Q: What does r2SCAN give for orthorhombic Sr$_{7}$Al$_{4}$Sn$_{9}$ intermetallic (No. 42)?
A: The Drude plasma energy ħΩ_p is 1.84 eV, the rms electron group velocity at E$_{F}$ is 3.30 ×10⁵ m/s, the ρλ is 52.1 ×10⁻¹⁶ Ω m², the lowest free-carrier plasma energy is 1.35 eV, the highest plasma frequency ω$_{p}$ in any direction is 2.21 eV and the product of resistivity and electron mean free path along the most favourable axis is 37.4 ×10⁻¹⁶ Ω m².

Q: What does r2SCAN give for SrHg2In2 (I4/mmm)?
A: The distance between nearest mercury atoms is 2.78 Å, the Hg–In nearest-neighbor distance is 2.93 Å and the Sr–Hg nearest-neighbor distance is 3.56 Å.

Task: estimate the r2SCAN result for La4B4Cl5 (C2/m).
Answer: C11 32.6 GPa, C12 7.6 GPa, C13 22.7 GPa, C22 161 GPa, C23 17.4 GPa and C33 84.1 GPa

Q: What does r2SCAN give for monoclinic Mg$_{17}$AgAl$_{11}$ intermetallic (No. 8)?
A: The E$_{form}$ is 0.0 eV/atom.

Q: What does r²SCAN+rVV10 give for monoclinic calcium lanthanum yttrium telluride (Ca$_{3}$LaY$_{2}$Te$_{6}$) (No. 12)?
A: The spectral position of the reflectivity minimum is 660 nm and the dip reflectivity R$_{dip}$ is 11 %.

Task: estimate the r2SCAN result for TaRh (P4/mmm).
Answer: Ta–Rh nearest-neighbor distance 2.78 Å

Task: estimate the r2SCAN result for monoclinic Sc$_{2}$PdZn$_{6}$ intermetallic (No. 12).
Answer: C11 152 GPa, C12 60.0 GPa, C13 79.3 GPa, C22 140 GPa, C23 103 GPa and C33 121 GPa

Task: estimate the r2SCAN result for tetragonal actinium zinc titanium oxide (Ac$_{2}$ZnTiO$_{6}$) (No. 99).
Answer: E(VB) − E(VB−1) 0.93 eV